Simulation summary

[PBEsol on HSE06 geometries] m-HfO2, F–Nb defect pair (F(i)–Nb(Hf)), charge -1, spin 1/2, about C1 symmetry, nucleus: O with 2 Hf at 2.04 to 2.05 Å and 1 Nb at 2.09 Å, 2.09 Å from the atom with the most spin (remark: the sign means little, as η is near 1): e²qQ/h for ¹⁷O = 1.15 MHz